DFT results

Formula; Symmetry; System; Theory; Remark; Result; observed
rhombohedral WTl6O12; R-3; in the Bi6WO12 lattice; hybrid DFT (HSE06); -; calculated minimum vertical band gap 1.403 eV; -
CsCaClBr2; Cmcm; -; DFT (r2SCAN); without LO-TO splitting; maximum zone-center phonon frequency (no LO-TO splitting) 224 cm^-1; -
cubic Ti6Sc2N; Fm-3m; -; PBEsol+DMFT; -; "largest paramagnetic-state d-shell local moment at long times 0.228 Bohr magnetons; maximum instantaneous local moment of a d shell 1.674 Bohr magnetons; quasiparticle mass renormalisation 1.242"; -
trigonal ordered Hf0.5Ti0.5Br3; P-31m; -; MGGAC; -; "N(E) within ~0.2 eV of E_F 0.649 states/eV per atom; DOS spin polarization near E_F 84.61 %"; -
triclinic C10H10Au2Cl2N2Se2; P-1; -; rVV10; -; calculated band gap E_g 1.70 eV; -
triclinic CH3N3O2S; P-1; uniaxial strain ∥ [001]: +1%; r²SCAN+rVV10; -; effective mass of electrons 4.80 m_e; -
21R-carborundum; -; at 4 GPa; GFN1-xTB (tight binding); -; effective mass of electrons 0.58 m_e; SiC (α, P63mc) at ambient pressure: electron mass 0.6 m_e (averaged effective mass)
orthorhombic SnZnAsP; I2_12_12_1; uniaxial strain ∥ [100]: +3.6%; PBEsol+U; -; effective mass of electrons 0.04 m_e; -
orthorhombic Hg4SSe2Te; Pmm2; -; Stillinger-Weber (force field); -; volume per atom 28.6 A^3/atom; -
tetragonal Bi4Au4Ba; I4/m; -; hybrid DFT (HSE06); doubtful; N(E) within ~0.2 eV of E_F 0.325 states/eV per atom; -
orthorhombic InCo2Y; Pmma; -; PET-OMat-S (machine-learned potential); -; volume per atom 17.9 A^3/atom; -
trigonal Al2InScO6; P-3m1; -; hybrid DFT (HSE06); -; calculated band gap E_g 4.63 eV; -